Calculated properties

## orthorhombic Gd2 S5 U1 (Pnma, orthorhombic)
r²SCAN results
electron occupation of the 5d subshell per gadolinium atom: 1.8
electron occupation of the 4f subshell per gadolinium atom: 7.1
gadolinium 4f band centre (filled states only, valence band top at zero): -5.80 eV
electron occupation of the 6d subshell per uranium atom: 2.4
electron occupation of the 5f subshell per uranium atom: 2.9
uranium 5f band centre (filled states only, valence band top at zero): -1.05 eV

## CaMg2At6 (C2/m)
r2SCAN+rVV10 results
electron occupation of the 6p subshell per astatine atom: 5.6
astatine 6p band centre (filled states only, valence band top at zero): -1.49 eV